We ran PBEsol+D3(BJ) on MgZn2CdTeSSe2 (space group Pm) and found that its ΔH_mix relative to MgZn2CdS2Se2 (Pm) and MgZn2CdTe2Se2 (Pm) is 20.46 meV per atom.